Within HSE06, Ga at the Si position next to P at the C position (Ga$_{Si}$–P$_{C}$) in 4H-SiC (P6$_{3}$mc) (ground-state structure at each charge state q) (remark: not checked against measurements) is found to have a V$_{rel}$ (q = 0) of 15.5 Å^3, a formation energy sensitivity to equibiaxial tensile strain in the (001) plane for the defect with charge 0, ∂E$_{form}$/∂ε of -397 meV/%, a strain sensitivity of the defect formation energy under [100] uniaxial tensile stress, signed minimum over orientations (q = 0) of -170 meV/% and a rate of change of the formation energy with uniaxial-stress tensile strain along [100], q = 0, highest value over orientations of -151 meV/%. S at the O position next to Y at the Hf position (S$_{O}$–Y$_{Hf}$) in monoclinic HfO$_{2}$ (ground-state structure at each charge state q) was studied in HSE06 (remark: not checked against measurements), where its defect relaxation volume in charge state +1 at E$_{F}$ = E$_{VBM}$ equals 15.9 Å^3, its relaxation volume for q = +1, E$_{F}$ at the CBM equals 16.0 Å^3, its ∂E^f/∂ε$_{biax}$, (001) plane, tensile ε > 0, q = +1, E$_{F}$ = VBM equals -289 meV/% and its ∂E$_{form}$/∂ε for [100] uniaxial loading with free lateral relaxation, tensile strain positive, charge +1, Fermi energy at the VBM equals -160 meV/%.